NaScS2 [R-3m, #166], for T = 300 K | DFT-r2SCAN | median mean free path of heat carriers: 13 nm | median group velocity of heat-carrying phonons: 2.9 km/s | median phonon lifetime (heat-carrying modes): 4.6 ps
BaSrNF [R3m], at 300 K | DFT-r2SCAN | median mean free path of heat carriers: 9.3 nm | median group velocity of heat-carrying phonons: 2.3 km/s | median phonon lifetime (heat-carrying modes): 4.0 ps
CaLaCoNbO6 [Pc, #7], for T = 600 K | r²SCAN+U | median mean free path of heat carriers: 15 nm | median group velocity of heat-carrying phonons: 3.1 km/s | median phonon lifetime (heat-carrying modes): 4.4 ps
sulvanite-type Cu3TaSe4, for T = 300 K | DFT-r2SCAN | median mean free path of heat carriers: 150 nm | median group velocity of heat-carrying phonons: 1.8 km/s | median phonon lifetime (heat-carrying modes): 75 ps
RhPTe [Pbca, #61], for T = 300 K | DFT-r2SCAN | median mean free path of heat carriers: 110 nm | median group velocity of heat-carrying phonons: 2.9 km/s | median phonon lifetime (heat-carrying modes): 38 ps
NiCr2S4 [C2/m], at 600 K | DFT-r2SCAN | median mean free path of heat carriers: 15 nm | median group velocity of heat-carrying phonons: 3.3 km/s | median phonon lifetime (heat-carrying modes): 4.0 ps
CrPSe3S [C2/m, #12], for T = 600 K | r²SCAN+rVV10 | median mean free path of heat carriers: 28 nm | median group velocity of heat-carrying phonons: 2.0 km/s | median phonon lifetime (heat-carrying modes): 12 ps
KNdS2 [R-3m], at 300 K | r²SCAN+rVV10 | median mean free path of heat carriers: 22 nm | median group velocity of heat-carrying phonons: 2.3 km/s | median phonon lifetime (heat-carrying modes): 9.5 ps
HgZnS2 [P-4m2, #115], for T = 300 K | DFT-r2SCAN | median mean free path of heat carriers: 10 nm | median group velocity of heat-carrying phonons: 1.9 km/s | median phonon lifetime (heat-carrying modes): 5.2 ps
CaSnF6 [R-3, #148], for T = 300 K | DFT-r2SCAN | median mean free path of heat carriers: 2.9 nm | median group velocity of heat-carrying phonons: 2.1 km/s | median phonon lifetime (heat-carrying modes): 1.4 ps
BaErCuSe3 [Cmcm, #63], for T = 300 K | r²SCAN+rVV10 | median mean free path of heat carriers: 26 nm | median group velocity of heat-carrying phonons: 1.8 km/s | median phonon lifetime (heat-carrying modes): 14 ps
YAl7N8 [Cm, #8], for T = 600 K | DFT-r2SCAN | median mean free path of heat carriers: 34 nm | median group velocity of heat-carrying phonons: 4.4 km/s | median phonon lifetime (heat-carrying modes): 8.9 ps